| Compound | Case | Method | Remark | Quadrupole coupling C_Q of ¹⁷O [MHz] |
|---|---|---|---|---|
| low-density a-InGaZnO4 (ρ = 4.75 g/cm³) | O atom (bonded to 2 In and 1 Ga; 2.79 Å from the defect) at interstitial H (charge -1; as H on metal; nearest metals Ga at 1.6 Å, In at 2.3 Å, Zn at 2.7 Å, Ga at 3.0 Å and Ga at 3.0 Å) | LAK on r2SCAN geometries | such values missed their lab check; a learned potential made the glass; usually not the lowest form at this charge; includes a lasting rearrangement of the glass | 4.64 |